[r²SCAN (VASP)] carborundum (SiC) [F4̄3m, cubic], Hf on Si's site at the intrinsic stacking fault on (111), in the q = 0 charge state: relaxation volume (far from the fault) = 10.2 Å³
[r2SCAN] α-quartz silicon(IV) oxide [P3₂21, trigonal], (Liᵢ + V_Si) complex, ground-state configuration in each charge state (remark: not checked against measurements): relaxation volume (charge -2, Fermi level at the valence band top) = 10.0 Å³, relaxation volume (charge -2, Fermi level at the conduction band bottom) = -19.9 Å³
[r2SCAN] wurtzite aluminium nitride, (Si_Al + Si_Al) complex, ground-state configuration in each charge state (remark: the pair may not be bound; not checked against measurements): relaxation volume (charge +2, Fermi level at the valence band top) = -5.8 Å³, relaxation volume (charge +2, Fermi level at the conduction band bottom) = 7.7 Å³, slope of the formation energy with tensile biaxial strain in the (001) plane (charge +2, Fermi level at the valence band top) = 323 meV/%, slope of the formation energy with tensile strain under uniaxial stress along [100] (charge +2, Fermi level at the valence band top, minimum over orientations) = 115 meV/%, slope of the formation energy with tensile strain under uniaxial stress along [100] (charge +2, Fermi level at the valence band top, maximum over orientations) = 116 meV/%
[HSE06] beta-Ga2O3 [C2/m], Pd on Ga's site, in its lowest form at each charge (remark: not checked against measurements): relaxation volume (charge 0) = 4.3 Å³
[DD-r²SCAN] zirconium(IV) silicate (ZrSiO₄) [I4₁/amd, tetragonal], (Hᵢ + F_O) complex, ground-state configuration in each charge state (remark: not checked against measurements): relaxation volume (charge 0) = 2.2 Å³, slope of the formation energy with tensile biaxial strain in the (001) plane (charge 0) = -1 meV/%, slope of the formation energy with tensile strain under uniaxial stress along [100] (charge 0, minimum over orientations) = -7 meV/%, slope of the formation energy with tensile strain under uniaxial stress along [100] (charge 0, maximum over orientations) = 6 meV/%
[r2SCAN] hafnium zirconate (HfZrO₄) [Pc, monoclinic], F_O center, ordered alloy, ground-state structure in each charge state (remark: not checked against measurements): relaxation volume (charge +1, Fermi level at the valence band top) = 0.5 Å³, relaxation volume (charge +1, Fermi level at the conduction band bottom) = 2.6 Å³, slope of the formation energy with tensile biaxial strain in the (001) plane (charge +1, Fermi level at the valence band top) = -10 meV/%, slope of the formation energy with tensile strain under uniaxial stress along [100] (charge +1, Fermi level at the valence band top) = -23 meV/%
[DD-r²SCAN] C [Fd-3m], Cu on C's site, in its lowest form at each charge: relaxation volume (charge -1, Fermi level at the valence band top) = 9.2 Å³, relaxation volume (charge -1, Fermi level at the conduction band bottom) = 8.3 Å³, slope of the formation energy with tensile biaxial strain in the (001) plane (charge -1, Fermi level at the valence band top, minimum over orientations) = -541 meV/%, slope of the formation energy with tensile biaxial strain in the (001) plane (charge -1, Fermi level at the valence band top, maximum over orientations) = -450 meV/%, slope of the formation energy with tensile strain under uniaxial stress along [110] (charge -1, Fermi level at the valence band top, minimum over orientations) = -346 meV/%, slope of the formation energy with tensile strain under uniaxial stress along [110] (charge -1, Fermi level at the valence band top, maximum over orientations) = -189 meV/%
[r2SCAN] bixbyite diindium trioxide, vanadium incorporated on the indium sublattice, ground-state configuration in each charge state (remark: not checked against measurements): relaxation volume (charge +2, Fermi level at the valence band top) = -5.9 Å³, relaxation volume (charge +2, Fermi level at the conduction band bottom) = 4.9 Å³, slope of the formation energy with tensile biaxial strain in the (001) plane (charge +2, Fermi level at the valence band top, minimum over orientations) = 39 meV/%, slope of the formation energy with tensile biaxial strain in the (001) plane (charge +2, Fermi level at the valence band top, maximum over orientations) = 76 meV/%, slope of the formation energy with tensile strain under uniaxial stress along [110] (charge +2, Fermi level at the valence band top, minimum over orientations) = -10 meV/%, slope of the formation energy with tensile strain under uniaxial stress along [110] (charge +2, Fermi level at the valence band top, maximum over orientations) = 37 meV/%